* CsGdCdTe3 (space group Cmcm): r2SCAN+rVV10 compression modulus 21 GPa
* Mg4GeN4 (space group P-1): r2SCAN compression modulus 136 GPa
* La₃ZnO (space group Cmcm, orthorhombic): r2SCAN+rVV10 compression modulus 58 GPa
* Ag₄CdIn (space group F4̄3m, cubic): r2SCAN compression modulus 78 GPa
* Co₂Mn₃O₈ (space group Pmn2₁, orthorhombic): r2SCAN compression modulus 172 GPa
* orthorhombic NiGe (space group Pnma): PBEsol compression modulus 156 GPa
* LiMg2Ag2 (space group Cmcm): r2SCAN compression modulus 56 GPa
* SrCu₂GeSe₄ (space group Ama2, orthorhombic): r2SCAN+rVV10 compression modulus 50 GPa
* La8Co3 (space group R-3): r2SCAN compression modulus 26 GPa
* TiV2C (space group Cmcm): PBEsol compression modulus 230 GPa
* CrAl₃ (space group Pm3̄m, cubic): r2SCAN compression modulus 107 GPa
* Sc₃Sb₂Se (space group Immm, orthorhombic): PBEsol compression modulus 77 GPa